Task: estimate the DFT (r2SCAN) result for Sc7Ni3 [P63mc].
Answer: volume 19.9 Å³ per atom

Q: What does DFT (r2SCAN) give for WRh6Pt [C2/m]?
A: The mean Bader effective charge QB of W is 1.15 e, the mean Bader effective charge QB of Rh is -0.13 e and the mean Bader effective charge QB of Pt is -0.36 e.

Task: estimate the DFT (r2SCAN) result for CsTcO4 [Pnma].
Answer: ΔE_hull 0.0 meV atom⁻¹, cohesive energy Ec 4.91 eV per atom and ρ 4.02 g/cm3

Q: What does r2SCAN+rVV10 give for ZnSbI [Cmcm, #63]?
A: The density-of-states mass md* for holes is 0.55 m₀, the Nv at 300 K is 1e+19 cm⁻³ and the energy separation between the two highest valence bands is 1.10 eV.